## Rb2NbCl4Br2 (I4/mmm, tetragonal)
DFT-PBEsol results
density of states N(E) averaged over approximately E_F ± 0.4 eV: 0.757 states/eV per atom
isotropic shear modulus μ (Hill approximation): 7.39 GPa
Young's modulus (Voigt–Reuss–Hill average): 18.83 GPa
elastic stiffness c11: 25.53 GPa
elastic stiffness c12: 6.38 GPa
elastic stiffness c13: 10.17 GPa

## Mg2Ni4C (I41/amd)
BLYP results
density of states N(E) averaged over approximately E_F ± 0.4 eV: 0.525 states/eV per atom

## Pt8PdAl2 (C2/m, monoclinic)
DFT-PBEsol results
formation enthalpy: -0.48 eV per atom

## ZrMo2N3 (P6_3/mcm, hexagonal), neutral antisite Mo on the Zr sublattice (MoZr), 36-atom cell, from the pure elements
DFT-PBEsol results
energy of formation: 1.67 eV

## K2TeBr4I2 (C2/m, monoclinic), (001) slab, 12.9 Å film
DFT-PBEsol results
theoretical E_gap: 1.87 eV

## CaY2Se4 (Imma, orthorhombic), (110) slab, 8.7 Å film
HSEsol+SOC results
theoretical E_gap: 2.38 eV

## molybdenum oxide tetrachloride (I4, tetragonal), substitutional P impurity at the O site (PO), 1 in 4
r²SCAN+D3(BJ) results
remark: doubtful: the cell's symmetry or starting geometry may have kept it from a lower structure
theoretical highest occupied to lowest unoccupied eigenvalue gap: 0.000 eV

## NbWMoSe6 (Cm, monoclinic), substitutional Bi impurity at the Se site (BiSe) (site 3 of 6), 1 in 18
rVV10 results
energy of substitution: 2.05 eV

## dihafnium silicide (I4/mcm, tetragonal), substitutional Co impurity at the Hf site (CoHf), 1 in 16
DFT-r2SCAN results
energy of substitution: 2.48 eV

## Y2Co2In (C2/c, monoclinic)
r²SCAN+rVV10 results
mean atomic volume: 20.0 Å³ per atom

## Y3TaO7 (Cmcm)
DD-RSH-CAM results
theoretical largest spacing between adjacent energy levels near the Fermi level: 6.542 eV
theoretical highest occupied to lowest unoccupied eigenvalue gap: 6.542 eV

## Sr2ScZrO6 (C2/m, monoclinic), substitutional F impurity at the O site (FO) (3-fold site), 1 in 18
HSE12s results
density of states N(E) averaged over approximately E_F ± 0.4 eV: 0.549 states/eV per atom

## CaAg2Ga (Pnma, orthorhombic), (100) slab, 7.7 Å film
DFT (LDA) results
remark: doubtful: it includes the strain energy of another functional's geometry
surface formation energy: 1.13 J/m2

## kesterite-type copper zinc tin sulphide
DFT-PBEsol results
theoretical highest occupied to lowest unoccupied eigenvalue gap: 0.143 eV

## Cu2ZrS3 (C2/m, monoclinic)
DFT-HSE06 results
theoretical E_gap: 1.42 eV

## ZrTiSn (P4/nmm, tetragonal), (100) slab, 9.9 Å film
DFT-PBEsol results
work function φ: 3.94 eV

## Fe4Co3Pd (I4/mmm, tetragonal)
DFT-PBEsol results
density of states N(E) averaged over approximately E_F ± 0.4 eV: 0.870 states/eV per atom
near-E_F spin polarization: -58.60 %
maximum site-projected spin moment: 2.775 Bohr magnetons

## Ta2Se (P4/nmm)
DFT-r2SCAN results
density of states N(E) averaged over approximately E_F ± 0.4 eV: 0.556 states/eV per atom

## MgZnHg2SeTe3 (Pmm2, orthorhombic)
DFT-PBEsol results
remark: doubtful: the gap is so narrow that the bands may be inverted
hole eff. mass (directional harmonic avg.): 0.068 m_0

## LaScCu4 (P6/mmm, hexagonal), (10-10) slab, 7.3 Å film
DFT-PBEsol results
density of states N(E) averaged over approximately E_F ± 0.2 eV: 0.788 states/eV per atom

## LiAg3Cl4 (I-42m, tetragonal)
DFT-HSE06 results
a-axis length: 5.902 Å
c-axis length: 11.77 Å
ρ_calc: 3.826 g cm⁻³
average nearest-neighbor distance ⟨d_NN⟩: 2.470 Å
mean Ag–neighbor distance (4 nearest neighbors): 2.615 Å

## La2FeCoO6 (R-3), (11-20) surface, 8.2 Å film
AM05 results
maximum site-projected spin moment: 3.462 Bohr magnetons

## Cs2MnCl6 (Fm-3m, cubic)
DFT-HSE06 results
theoretical largest spacing between adjacent energy levels near the Fermi level: 2.186 eV
theoretical highest occupied to lowest unoccupied eigenvalue gap: 2.186 eV
maximum site-projected spin moment: 3.252 Bohr magnetons

## PdCuZnAl (P4mm, tetragonal), substitutional Ga impurity at the Zn site (GaZn), 1 in 8
DFT-HSE06 results
density of states N(E) averaged over approximately E_F ± 0.4 eV: 0.231 states/eV per atom